Simulation summary

At the RPBE on rescaled rev-vdW-DF2 geometries level, the Ga_Ru substitutional defect in the outermost plane of the stepped Ru(10-15) facet (remark: the same calculation in rev-vdW-DF2 missed its lab check on pure metals) shows a ΔE for host + GaH3(g) → host with Ga in place of one Ru + 3/2 H2(g) + Ru(s) of -2.93 eV and an E_segr from a like site at 3.9 Å depth to this site (negative if exothermic) of -1.67 eV. At the r²SCAN+rVV10 level, a free-standing (110) film of 6 cation layers cut from monoclinic (P21/c) HfO2 (bare) (remark: not checked against measurements; the k-mesh can miss a band edge) shows an average ionization potential of the two surfaces of 6.12 eV, an E_vac − E_CBM averaged over both faces of 1.80 eV and a calculated band gap (counting any surface states) of 4.32 eV. At the DFT-LDA level, HfO2 + 12.5 at.% Si (cation basis), orthorhombic Pbca, antipolar (stress-free, one quasi-random Hf28Si4O64 cell) (remark: not checked against measurements) shows a smallest pseudocubic lattice constant of 4.932 Å, an intermediate pseudo-cubic cell parameter of 4.999 Å and a longest edge of the pseudocubic cell of 5.092 Å. According to r²SCAN-D4//ωB97X-D3(BJ), the electron-induced ion-pair dissociation of gaseous MnCl(CO)5 into CO⁺ and MnCl(CO)4⁻ (remark: not checked against measurements) has a thermochemical threshold at 0 K of 12.51 eV. According to r²SCAN+rVV10, the RP-type layered perovskite Ca2HfO4 ((001) film at -2% biaxial strain, space group Pbca, the ideal Ruddlesden-Popper cell's axes a ≤ b) (remark: this method missed its lab check; r2SCAN+rVV10 missed a lab check of how strain shifts anatase's soft mode) has a polar soft-mode frequency ω_SM along a of 90 cm^-1, a wavenumber of the soft transverse optical phonon polarised along b of 90 cm^-1, a soft TO mode frequency for E ∥ c of 202 cm^-1, a soft-mode share of the a-axis lattice permittivity of 0.16, a fraction of the b-axis ionic permittivity due to the soft mode of 0.16 and a soft-mode fraction of the ionic dielectric constant along c of 0.38. At the r²SCAN level, a Ga atom (bonded to 4 O; 3.85 Å from the defect) at an O vacancy holding two H (charge 0; as two H on metals; the missing O was bonded to 2 In, 1 Ga and 1 Zn; nearest metals In at 2.1 Å, In at 2.1 Å, Ga at 2.3 Å, Zn at 2.8 Å and Ga at 3.3 Å) in amorphous mixed oxide of indium, gallium and zinc in the atomic proportions 3:1:2 (remark: not checked against measurements; a learned potential made the glass; includes a lasting rearrangement of the glass; with the core hole its sign may differ) shows a Ga 1s binding energy shift without final-state effects, relative to the Ga average in the defect-free film of 0.27 eV and an initial-state contribution to the Ga 1s binding energy shift, referenced to the same atom with no defect present of 0.10 eV. At the HISS level, V_O defect in the interface region of a-Al2O3 on a-InGaZn4O7 (0.1 Å into the amorphous Al2O3 from interface 1) (remark: one site in one model; a nearby site is lower; a lower state of another sort isn't counted; a lower structure may be missing; the same calculation in HSE06 missed its lab check) shows a (+2/0) charge transition level above the VBM of amorphous InGaZn4O7 of 3.31 eV. According to binary-encounter-Bethe (BEB) theory on Hartree-Fock orbitals with an ωB97M-V threshold, gaseous SiMeCl2 (name: dichloro(methyl)silicon) (remark: not checked against measurements) has a total electron ionization cross section at 70 eV of 12.0 Å², a total electron ionization cross section at 100 eV of 11.4 Å², a total electron ionization cross section at 200 eV of 8.80 Å², a total electron ionization cross section at 500 eV of 5.02 Å² and a total electron ionization cross section at 1000 eV of 3.00 Å². At the HSE06 on r²SCAN+rVV10 geometries level, ZrO2 in the tetragonal P42/nmc structure with Ta replacing 12.5% of the cations and N replacing 6.25% of the anions (stress-free, one quasi-random Zr28Ta4O60N4 cell) (remark: the same calculation in r2SCAN+rVV10 missed its lab check) shows an E − E_Pca2_1 of 34.3 meV per formula unit. At the HSE level, the point defect Zn_Si in β-Si3N4 [No. 176] (charge -1, spin 1/2, about Cs symmetry, nucleus: Zn with 4 N at 1.91 to 1.99 Å, part of the defect, 1.99 Å from the atom with the most spin) (remark: the isotropic part lacks core polarization) shows a ⁶⁷Zn principal hyperfine coupling constant (smallest in magnitude) of -10.8 MHz, a zinc-67 hyperfine interaction along the principal axis of intermediate coupling strength of -11.2 MHz and a largest-magnitude principal value of the ⁶⁷Zn hyperfine tensor of -16.5 MHz. At the HSE level, the point defect V_In in InGaZnO4 [No. 10] (with its cations ordered, in its lowest form at each charge) (remark: not checked against measurements) shows a minimum principal component of the elastic dipole tensor, charge state -3, Fermi level at the valence band maximum (positive for expansion) of -0.6 eV, an intermediate principal value of the force dipole tensor (elastic dipole, positive for dilation of the crystal) in the -3 charge state, E_F at the valence band top of 3.0 eV and a largest principal value of the elastic dipole tensor in charge state -3 with the Fermi level at the VBM (positive for lattice expansion) of 5.1 eV. According to r²SCAN-D4//PBE0-D3(BJ), the gas-phase reaction [Sr(NEt2)2]2 → 2 Sr(NEt2)2 (remark: not checked against measurements) has a dissociation enthalpy at 298 K of 220.4 kJ mol⁻¹. At the r²SCAN-D4//ωB97X-D3(BJ) level, the gas-phase dissociative electron attachment e⁻ + SiH3Et → SiH3⁻ + C2H5 (remark: not checked against measurements) shows a thermochemical threshold at 0 K of 1.96 eV. At the RPBE//PBE0-D3(BJ) level, the gas-phase reaction CH3CH2OH → C2H4 + H2O (remark: the same calculation in ωB97M-V missed its lab check on main-group barriers) shows an Eyring activation enthalpy at 298 K (single step) of 235.8 kJ mol⁻¹. At the rev-vdW-DF2 level, the formation of Al(N(CH3)3)* and H* from AlH(N(CH3)3)* on the RhAl(110) surface terminated by Al and Rh atoms (remark: this method puts whole depositions too far uphill) shows a reaction energy with each species adsorbed separately of -0.22 eV. According to ωB97M-V//r²SCAN+rVV10, AlMeCl2 adsorbed on Si(100)-(2×1), with one Cl on each dimer atom (coverage 0.85 per nm², intact) (remark: not checked against measurements; counts from the monomer, though the vapour can be largely dimers; at best metastable, as a reacted form is lower in r2SCAN+rVV10) has an adsorbate binding energy E_b (more negative = stronger binding) of -0.46 eV.